trigonal Hg5CdS4Te2 (#156) by SevenNet-0 (machine-learned potential) => elastic tensor component C44 8.61 GPa, Poisson's ratio νH in the Hill approximation 0.390, polycrystalline longitudinal sound velocity 2.776 km s⁻¹, transverse elastic wave velocity in the polycrystal 1.180 km s⁻¹, elastic Debye temperature θD 127.9 K
CdIrZn2 (I-4m2) by PET-OMat-S (machine-learned potential) => elastic tensor component C44 57.19 GPa, Poisson's ratio νH in the Hill approximation 0.386
In3AlBi4 (P-4m2) by PBEsol => elastic tensor component C44 19.62 GPa, Poisson's ratio νH in the Hill approximation 0.323, polycrystalline longitudinal sound velocity 2.884 km s⁻¹, transverse elastic wave velocity in the polycrystal 1.474 km s⁻¹, elastic Debye temperature θD 148.4 K
tetragonal ordered Cs0.5Rb0.5F (#123) by PET-MAD-S 1.6+D3(BJ) (machine-learned potential) => elastic tensor component C44 3.75 GPa, Poisson's ratio νH in the Hill approximation 0.341
tetragonal AlZn3Pt4 (#139) by SevenNet-l3i5 (machine-learned potential) => elastic tensor component C44 35.36 GPa, Poisson's ratio νH in the Hill approximation 0.405, polycrystalline longitudinal sound velocity 4.035 km s⁻¹, transverse elastic wave velocity in the polycrystal 1.610 km s⁻¹, elastic Debye temperature θD 222.0 K
tetragonal BiBa2Cs2Sb (#115) by PET-MAD-S 1.6 (machine-learned potential) => elastic tensor component C44 5.43 GPa, Poisson's ratio νH in the Hill approximation 0.304, polycrystalline longitudinal sound velocity 2.412 km s⁻¹, transverse elastic wave velocity in the polycrystal 1.280 km s⁻¹, elastic Debye temperature θD 112.9 K
tetragonal AlNi6Ta (#123) by MACE-MPA-0 (machine-learned potential) => elastic tensor component C44 140.1 GPa, Poisson's ratio νH in the Hill approximation 0.283, polycrystalline longitudinal sound velocity 5.828 km s⁻¹, transverse elastic wave velocity in the polycrystal 3.208 km s⁻¹, elastic Debye temperature θD 467.4 K
tetragonal V2Hf2C3 (#139) by SevenNet-0 (machine-learned potential) => elastic tensor component C44 79.23 GPa, Poisson's ratio νH in the Hill approximation 0.278, polycrystalline longitudinal sound velocity 5.912 km s⁻¹, transverse elastic wave velocity in the polycrystal 3.279 km s⁻¹, elastic Debye temperature θD 472.5 K